Computed values

Cs20P6SI14 (space group P-3) by HSE06 → calculated E_g (direct) 1.42 eV
barium lanthanum copper arsenide (Ba3LaCuAs4) (space group Pm) by r²SCAN → density 5.35 g/cm³, E_hull (compound itself excluded from the hull) 49 meV per atom, cohesive energy 4.06 eV/atom, DOS at the Fermi level 0.02 per eV per atom
lanthanum yttrium oxide (LaYO3) (space group Cm), (1 1 0)-oriented surface by r²SCAN → surface energy 1.06 J/m2
MnGaAlTe3Se (space group P1) by r2SCAN+rVV10 → spin-spiral energy gain over the lowest collinear state 0.0 meV per magnetic atom, relative reduction in the energy cost of a spin twist due to competing magnetic couplings 35 %, angular deviation δθ from collinearity for the nearest twisted spin pair in the magnetic spiral 0.00 deg, spin rotation per unit length along the spiral propagation direction 0 ° per nm
Sr-Sn compound SrSn8 (space group P-3m1) by r2SCAN+rVV10 → shear modulus of elasticity 24 GPa, elastic modulus (E) 60 GPa
Cu3FeSc3RhO9 (space group P3m1) by r2SCAN+U → maximum atomic magnetic moment μ_max 3.75 μB, net magnetization 0.00 T, ferromagnetic stabilization energy relative to the lowest competing magnetic order -264 meV per magnetic atom
silver niobium oxide (Ag2NbO3) (space group Pma2) by r²SCAN → density 6.73 g/cm³, E_hull (compound itself excluded from the hull) 47 meV per atom, cohesive energy 5.15 eV/atom, DOS at the Fermi level 0.06 per eV per atom
Ho4Ga2AlSi2 (space group C2/m) by r²SCAN → mean atomic volume 21.2 Å^3/atom
LiGaBr4 (space group P21/c), (10-1) surface by r2SCAN+rVV10 → surface energy 0.19 J/m2
K3Ti4(CN2)8 (space group P-3m1), double counting: fixed, bands: r2scan, kelvin: 600 by r2SCAN+DMFT at 600 K with a fixed double counting, paramagnetic → DMFT gap in the paramagnetic phase 0.0 eV, largest persistent on-site moment along one axis in the paramagnetic DMFT solution 0.50 μB, largest unscreened (instantaneous) local moment along one axis within DMFT 1.41 μB
SmGdCrNiSi4 (space group Pmmn), (1 1 2)-oriented surface by r²SCAN → surface energy 1.47 J/m2
magnesium bismuth iodide (Mg2BiI) (space group I-42d) by HSE06 → calculated E_g (direct) 1.66 eV, calculated SOC-corrected band gap 1.18 eV